Simulation summary

HSE06 run on Zn2InP2 (I4/mmm) finished: calculated band-gap energy = 0.00 eV
r2SCAN run on YMn3Ga9 (C2/m), -1.5% uniaxial strain along [001] finished: calculated band-gap energy = 0.00 eV
M06-SX run on Sn2CdO3 (P4mm) finished: calculated band-gap energy = 0.66 eV
r²SCAN+D3(BJ) run on C4H9NO4Se (Pc) finished: calculated band-gap energy = 4.17 eV
HSE06+D3(BJ) run on NbMoS4 (Pmmn) finished: calculated band-gap energy = 0.00 eV
PBEsol+DMFT run on Ni2MnZr2 (Immm) finished: calculated band-gap energy = 0.00 eV
HSE06+D3 run on C14H14N4O4 (P-1), +4.5% (100) biaxial strain, out-of-plane dimension fixed finished: calculated band-gap energy = 3.22 eV
PBEsol run on Ag3Pd3InSb (Imm2), +1.2% biaxial strain in the (010) plane finished: calculated band-gap energy = 0.00 eV
HSE06 run on Zr2PtNi3Si4 (P-4m2) finished: calculated band-gap energy = 0.00 eV
PBEsol+SOC run on MnFe3 (P2/m) finished: calculated band-gap energy = 0.00 eV
HSE12s run on LiCaAs (P-6m2) finished: calculated band-gap energy = 0.70 eV
HSE03 run on GePb3 (Pmmn) finished: calculated band-gap energy = 0.00 eV
HSE06 run on Al4OsLa (Pmma) finished: calculated band-gap energy = 0.00 eV
HSE06 run on MnKFrF5 (Pmmm), strained +1.8% in shear between [001] and [100] finished: calculated band-gap energy = 4.18 eV
PBEsol run on dialuminum tritelluride (Imm2) finished: calculated band-gap energy = 0.84 eV; vs lab value: Al2Te3 (phase not stated): band gap 2.4 eV
HSE12s run on Hf3SSe3Te2 (Cm), (100) in-plane biaxial strain of +1.6% finished: calculated band-gap energy = 0.56 eV
optB88-vdW run on TaHfSeTe3 (Pm), +2% (001) biaxial strain, out-of-plane dimension fixed finished: calculated band-gap energy = 0.00 eV
HSE06 run on Bi2MgSr2 (Cmc2_1) finished: calculated band-gap energy = 1.04 eV
DD-RSH-CAM run on ilmenite CdSnO3 (R-3), +1% uniaxial strain along [11-20] finished: calculated band-gap energy = 4.01 eV; vs lab value: unstrained CdSnO3 (ilmenite, R-3): band gap 3.07 eV
HSE06 run on Sc6SeTe8 (P3m1), (0001) in-plane biaxial strain of +1% finished: calculated band-gap energy = 1.22 eV
r2SCAN run on PtCoMnMg (P-42m), (100) in-plane biaxial strain of -1% finished: calculated band-gap energy = 0.00 eV
r2SCAN run on copper diiodide (C2/m) finished: calculated band-gap energy = 0.00 eV
HSE06 run on MnNa2RbO4 (I-4), at the lattice parameters of RbNa2ReO4 finished: calculated band-gap energy = 3.34 eV
HSE06 run on SnC2N2Se2 (P-1), at 3 GPa finished: calculated band-gap energy = 2.75 eV
HSE06 run on Cu4Zn2SiGeS4Te4 (Amm2) finished: calculated band-gap energy = 0.56 eV
RS-DDH run on C6H10Se6 (C2), at 6 GPa finished: calculated band-gap energy = 1.73 eV
HSE06 run on diindium trioxide (C2/m) finished: calculated band-gap energy = 2.02 eV; vs lab value: In2O3 (Ia-3): band gap 2.8 eV (indirect)
PBEsol+SOC run on HoNaO2 (R-3m) finished: calculated band-gap energy = 0.26 eV
HSE06 run on SrScO3 (Pm-3m) finished: calculated band-gap energy = 0.00 eV
HSE06 run on SnCs2BrI3 (I4mm) finished: calculated band-gap energy = 1.37 eV
PBEsol run on AuCs5O2Te (P4/mmm), uniaxial strain ε = -0.75% along [001] finished: calculated band-gap energy = 1.20 eV
HSE06 run on double perovskite La2MgGeO6, (0001) in-plane biaxial strain of -3% finished: calculated band-gap energy = 5.86 eV